crystal	case	method	remark	energy of the crystal that it was cut from relative to the bulk monoclinic (P21/c) phase [meV per cation]
isolated slab with 8 metal-atom layers built from bulk P42/nmc HfO2 in the (100) orientation	indexed on a 3.6 × 3.6 × 5.2 Å cell, bare	LDA on r²SCAN+rVV10 geometries	not checked against measurements	114.6
free-standing (101) slab of polar orthorhombic (Pca21) Hf0.5Zr0.5O2 with 8 cation layers	polar axis c, Hf and Zr in alternate planes, 1×2 cell, with 3 × (OH⁻ added on the positive face and H⁺ added on the negative face) per 74 Å² cell	one-shot HSE06 on r²SCAN+rVV10 orbitals and geometries	not checked against measurements	66.1
a free-standing (011) film of 8 cation layers cut from polar orthorhombic (Pca21) ZrO2	polar axis c, 1×2 cell, with 1 × (F⁻ added on the positive face and O replaced by F on the negative face) per 76 Å² cell	r²SCAN on r²SCAN+rVV10 geometries	not checked against measurements	50.0